SnAu3Sr3 (space group C2/m) / r2SCAN meta-GGA / Sr-4d N(EF) per eV per Sr atom: 0.48 / Au-5d N(EF) per eV per Au atom: 0.062 / Sn-5s N(EF) per eV per Sn atom: 0.044 / Sn-5p N(EF) per eV per Sn atom: 0.82
Sr3Ge3Si (space group C2/m) / r2SCAN meta-GGA / Sr-4d N(EF) per eV per Sr atom: 0.37 / Ge-4s N(EF) per eV per Ge atom: 0.028 / Ge-4p N(EF) per eV per Ge atom: 0.27 / Si-3p N(EF) per eV per Si atom: 0.11
Ga6Pd7Sc4 (space group Im-3m) / r2SCAN meta-GGA / Sc-3d N(EF) per eV per Sc atom: 0.75 / Pd-4d N(EF) per eV per Pd atom: 0.16 / Ga-4s N(EF) per eV per Ga atom: 0.049 / Ga-4p N(EF) per eV per Ga atom: 0.37
Zn4PtPdTi2 (space group P-4m2) / r2SCAN meta-GGA / Ti-3d N(EF) per eV per Ti atom: 1.24 / Pd-4d N(EF) per eV per Pd atom: 0.10 / Pt-5d N(EF) per eV per Pt atom: 0.24 / Zn-3d N(EF) per eV per Zn atom: 0.013
Sn3Pt4La2Ge (space group P-4m2) / r2SCAN meta-GGA / La-5d N(EF) per eV per La atom: 0.80 / La-4f N(EF) per eV per La atom: 0.11 / Pt-5d N(EF) per eV per Pt atom: 0.32 / Sn-5s N(EF) per eV per Sn atom: 0.050 / Sn-5p N(EF) per eV per Sn atom: 0.44 / Ge-4s N(EF) per eV per Ge atom: 0.087
MgPd5In2 (space group I4/mmm) / r2SCAN meta-GGA / Pd-4d N(EF) per eV per Pd atom: 0.23 / In-5s N(EF) per eV per In atom: 0.072 / In-5p N(EF) per eV per In atom: 0.34
NiRh (space group C2) / r2SCAN meta-GGA / Ni-3d N(EF) per eV per Ni atom: 0.86 / Rh-4d N(EF) per eV per Rh atom: 1.09
In2Ni4LaCa (space group Pmm2) / r2SCAN meta-GGA / Ca-3d N(EF) per eV per Ca atom: 0.24 / La-5d N(EF) per eV per La atom: 0.61 / La-4f N(EF) per eV per La atom: 0.076 / Ni-3d N(EF) per eV per Ni atom: 0.80 / In-5s N(EF) per eV per In atom: 0.052 / In-5p N(EF) per eV per In atom: 0.44
IrRh6Ni (space group C2/m) / r2SCAN meta-GGA / Ni-3d N(EF) per eV per Ni atom: 1.30 / Rh-4d N(EF) per eV per Rh atom: 1.08 / Ir-5d N(EF) per eV per Ir atom: 0.99
Pt3ScCa2Si4 (space group P-4m2) / r2SCAN meta-GGA / Ca-3d N(EF) per eV per Ca atom: 0.26 / Sc-3d N(EF) per eV per Sc atom: 0.73 / Pt-5d N(EF) per eV per Pt atom: 0.29 / Si-3p N(EF) per eV per Si atom: 0.45
CeAgAsO (space group P4/nmm) / r2SCAN meta-GGA / Ce-5d N(EF) per eV per Ce atom: 0.013 / Ce-4f N(EF) per eV per Ce atom: 0.84 / Ag-4d N(EF) per eV per Ag atom: 0.002 / As-4s N(EF) per eV per As atom: 0.001 / As-4p N(EF) per eV per As atom: 0.006 / O-2p N(EF) per eV per O atom: 0.001
Zn2Cu10Y (space group Fmmm) / r2SCAN meta-GGA / Y-4d N(EF) per eV per Y atom: 0.79 / Cu-3d N(EF) per eV per Cu atom: 0.099 / Zn-3d N(EF) per eV per Zn atom: 0.011
Ga2Pt2ScBa (space group P-3m1) / r2SCAN meta-GGA / Ba-5d N(EF) per eV per Ba atom: 0.39 / Sc-3d N(EF) per eV per Sc atom: 0.67 / Pt-5d N(EF) per eV per Pt atom: 0.21 / Ga-4s N(EF) per eV per Ga atom: 0.029 / Ga-4p N(EF) per eV per Ga atom: 0.65
InCuPt6 (space group P4/mmm) / r2SCAN meta-GGA / Pt-5d N(EF) per eV per Pt atom: 0.99 / Cu-3d N(EF) per eV per Cu atom: 0.41 / In-5s N(EF) per eV per In atom: 0.25 / In-5p N(EF) per eV per In atom: 0.15
WFe2Ni2 (space group C2/m) / r2SCAN meta-GGA / W-5d N(EF) per eV per W atom: 0.48 / Fe-3d N(EF) per eV per Fe atom: 0.57 / Ni-3d N(EF) per eV per Ni atom: 0.46
PtNiGeO6 (space group P-31c) / r²SCAN+U / Ni-3d N(EF) per eV per Ni atom: 0.18 / Pt-5d N(EF) per eV per Pt atom: 0.44 / Ge-4s N(EF) per eV per Ge atom: 0.005 / Ge-4p N(EF) per eV per Ge atom: 0.014 / O-2p N(EF) per eV per O atom: 0.29
Sc5Bi4Te (space group I4/m) / r²SCAN+rVV10 / Sc-3d N(EF) per eV per Sc atom: 0.48 / Bi-6s N(EF) per eV per Bi atom: 0.002 / Bi-6p N(EF) per eV per Bi atom: 0.069 / Te-5s N(EF) per eV per Te atom: 0.001 / Te-5p N(EF) per eV per Te atom: 0.040
Cu6Sc2La (space group P6/mmm) / r2SCAN meta-GGA / La-5d N(EF) per eV per La atom: 1.17 / La-4f N(EF) per eV per La atom: 0.16 / Sc-3d N(EF) per eV per Sc atom: 1.10 / Cu-3d N(EF) per eV per Cu atom: 0.088
Sn2NiSr (space group Pnma) / r2SCAN meta-GGA / Sr-4d N(EF) per eV per Sr atom: 0.32 / Ni-3d N(EF) per eV per Ni atom: 0.43 / Sn-5s N(EF) per eV per Sn atom: 0.041 / Sn-5p N(EF) per eV per Sn atom: 0.35
ZrHf6Sc2 (space group C2/m) / r2SCAN meta-GGA / Sc-3d N(EF) per eV per Sc atom: 0.73 / Hf-5d N(EF) per eV per Hf atom: 0.66 / Zr-4d N(EF) per eV per Zr atom: 0.95
SnGaRh2Ca (space group P4/nmm) / r2SCAN meta-GGA / Ca-3d N(EF) per eV per Ca atom: 0.28 / Rh-4d N(EF) per eV per Rh atom: 0.48 / Ga-4s N(EF) per eV per Ga atom: 0.042 / Ga-4p N(EF) per eV per Ga atom: 0.44 / Sn-5s N(EF) per eV per Sn atom: 0.064 / Sn-5p N(EF) per eV per Sn atom: 0.47
La3Ru2Ga3 (space group C2/m) / r2SCAN meta-GGA / La-5d N(EF) per eV per La atom: 0.38 / La-4f N(EF) per eV per La atom: 0.078 / Ru-4d N(EF) per eV per Ru atom: 0.58 / Ga-4s N(EF) per eV per Ga atom: 0.039 / Ga-4p N(EF) per eV per Ga atom: 0.40
Ba7Al4Sb9 (space group Pmmn) / r²SCAN+rVV10 / Ba-5d N(EF) per eV per Ba atom: 0.005 / Al-3p N(EF) per eV per Al atom: 0.014 / Sb-5s N(EF) per eV per Sb atom: 0.004 / Sb-5p N(EF) per eV per Sb atom: 0.040
Hf2TiNi4As4 (space group Pm) / r2SCAN meta-GGA / Hf-5d N(EF) per eV per Hf atom: 0.25 / Ti-3d N(EF) per eV per Ti atom: 0.59 / Ni-3d N(EF) per eV per Ni atom: 0.21 / As-4s N(EF) per eV per As atom: 0.007 / As-4p N(EF) per eV per As atom: 0.075
Sn3GaSr (space group C2/m) / r2SCAN meta-GGA / Sr-4d N(EF) per eV per Sr atom: 0.24 / Ga-4s N(EF) per eV per Ga atom: 0.056 / Ga-4p N(EF) per eV per Ga atom: 0.27 / Sn-5s N(EF) per eV per Sn atom: 0.059 / Sn-5p N(EF) per eV per Sn atom: 0.37
La6SiSb2Se3 (space group C2/m) / r²SCAN+rVV10 / La-5d N(EF) per eV per La atom: 0.52 / La-4f N(EF) per eV per La atom: 0.079 / Si-3p N(EF) per eV per Si atom: 0.11 / Sb-5s N(EF) per eV per Sb atom: 0.001 / Sb-5p N(EF) per eV per Sb atom: 0.085 / Se-4p N(EF) per eV per Se atom: 0.049
Al4GaCa5Si5 (space group P-6m2) / r2SCAN meta-GGA / Ca-3d N(EF) per eV per Ca atom: 0.54 / Ga-4s N(EF) per eV per Ga atom: 0.036 / Ga-4p N(EF) per eV per Ga atom: 0.27 / Al-3p N(EF) per eV per Al atom: 0.29 / Si-3p N(EF) per eV per Si atom: 0.17
Pt2Pd (space group I4/mmm) / r2SCAN meta-GGA / Pd-4d N(EF) per eV per Pd atom: 1.45 / Pt-5d N(EF) per eV per Pt atom: 1.50
Ta4SiSe8 (space group F-43m) / r2SCAN meta-GGA / Ta-5d N(EF) per eV per Ta atom: 1.43 / Si-3p N(EF) per eV per Si atom: 0.47 / Se-4p N(EF) per eV per Se atom: 0.15
Mg9InSn2 (space group P4/mmm) / r2SCAN meta-GGA / In-5s N(EF) per eV per In atom: 0.043 / In-5p N(EF) per eV per In atom: 0.66 / Sn-5s N(EF) per eV per Sn atom: 0.028 / Sn-5p N(EF) per eV per Sn atom: 0.37
Mg4Pd3Zn (space group P4/mmm) / r2SCAN meta-GGA / Pd-4d N(EF) per eV per Pd atom: 0.18 / Zn-3d N(EF) per eV per Zn atom: 0.004
Sn6CaBa (space group P-6m2) / r2SCAN meta-GGA / Ba-5d N(EF) per eV per Ba atom: 0.26 / Ca-3d N(EF) per eV per Ca atom: 0.24 / Sn-5s N(EF) per eV per Sn atom: 0.061 / Sn-5p N(EF) per eV per Sn atom: 0.33